First-principles data

crystal; symmetry; system; theory; remark; isotropic ¹⁷⁷Hf hyperfine coupling a [MHz]; axial ¹⁷⁷Hf hyperfine coupling b (A∥ = a + 2b) [MHz]
baddeleyite-type hafnium oxide; -; titanium–sulfur defect pair (Ti_Hf–S_O), charge -1, spin 1/2, on the O site with 3 Hf at a mean 2.08 Å, about C1 symmetry, nucleus: Hf with 7 O at 2.04 to 2.25 Å, 3.24 Å from the atom with the most spin; PBEsol on HSE06 geometries; "hardly checked against measurements for such a metal; the isotropic part lacks core polarization"; 9.77; -0.37
HZO (HfZrO4); Pc; tantalum–aluminum defect pair (Ta_Hf–Al_Zr), polar orthorhombic phase, Hf and Zr in alternate (001) planes, charge -1, spin 1/2, about C1 symmetry, nucleus: Hf with 7 O at 2.09 to 2.32 Å, 3.42 Å from the atom with the most spin; PBEsol on HSE06 geometries; "hardly checked against measurements for such a metal; the isotropic part lacks core polarization"; 6.58; -0.59